DFT results

At the r²SCAN level, orthorhombic Pd$_7$Sc (Cmmm) shows an energy cost of the most favourable interchange of two atoms of different species of 0.12 eV.